r²SCAN-D4/SMD//B3LYP-D4 with no outer waters predicts that the aqueous conversion of [Ru(C3H10N2)(H2O)4]³⁺ (octahedral, doublet, ligand bound by 2 amine N) to [Ru(C3H11N2)(OH)(H2O)4]³⁺ (octahedral, doublet, ligand bound by 1 amine N, protonated at amine N) (balanced by liquid water; ligand, in any protonation state: 1,3-diaminopropane) (remark: not checked against measurements) has a standard Gibbs energy difference (products − reactants) at 25 °C of 24.1 kJ mol⁻¹.

r²SCAN-D4/SMD//B3LYP-D4 with no outer waters gives the aqueous conversion of [Co(NH3)(H2O)5]²⁺ (octahedral, quartet) to [Co(NH3)(H2O)4]²⁺ (trigonal bipyramidal, quartet) (stoichiometry completed with H₂O(l)) (remark: not checked against measurements) a standard Gibbs energy difference (products − reactants) at 25 °C of 19.8 kJ mol⁻¹.